| Crystal | Case | Method | Remark | Mean adsorption energy per F atom, F taken from gaseous HF minus ½ H₂, negative if exothermic [eV] |
|---|---|---|---|---|
| Ru(0001) surface bearing a layer of atomic F | F areal density 5.2 atoms nm⁻² | r²SCAN+rVV10 on rescaled rev-vdW-DF2 geometries | the same calculation in rev-vdW-DF2 missed its lab check on pure metals | -0.59 |
| a layer of atomic F on the Sc-terminated ScSi(010) surface | axes c < a < b, 10.3 F atoms/nm² | r²SCAN+rVV10 on rescaled rev-vdW-DF2 geometries | the same calculation in rev-vdW-DF2 missed its lab check on pure metals | -2.18 |